Computed values

Formula, Space group, Case, Method, Result
tetragonal lanthanum oxybromide, "P4/nmm, tetragonal", -, DFT (r2SCAN), electronic dielectric constant 4.41
rhombohedral potassium selenocyanate, "R3m, rhombohedral", -, r2SCAN+rVV10, frequency of the lowest-lying optic mode at the zone centre 61 cm-1; top of the phonon spectrum at Γ with the LO–TO correction applied 2135 cm-1
Sb3O3(BO3), P63/m, -, DFT (r2SCAN), cell volume per atom 20 Å³/atom
orthorhombic CdClF, "Pnma, orthorhombic", -, hybrid DFT (HSE06), computed bandgap 4.5 eV
Li3Pt2Bi2, R3m, -, r2SCAN+rVV10, integrated solar absorptance A_sol of an optically flat surface 36 %; ratio of the second-largest to the largest principal plasma energy 1
trigonal YBiBr6, "P312, trigonal", "temperature: 300, bands: hse06, carriers: holes, doping: 19", strained cells' stresses (r2SCAN), longitudinal modulus used as AMSET input 11 GPa
KZnSb, P63/mmc, -, r2SCAN+rVV10, average electron effective mass 0.10 mₑ
tetragonal Ra2NiPdH6, "I4mm, tetragonal", -, DFT (r2SCAN), ρ 7.36 g/cm³; atomisation energy per atom 3.01 eV per atom